DFT results

Q: What does PBEsol give for the (11-20) surface of ZrPd2O6 (space group P-31m) (5.1 Å film)?
A: The surface energy σ is 1.43 J/m2.